DFT (r2SCAN) gives trigonal Ti2NiAl3 (space group P3m1) a density of electronic states g(E) within roughly 0.2 eV on either side of the Fermi level of 0.664 states/eV per atom.
optB88-vdW predicts that tetragonal LaNi2P2 (space group I4/mmm) (at 2.5 GPa) has a density of electronic states g(E) within roughly 0.2 eV on either side of the Fermi level of 0.396 states/eV per atom.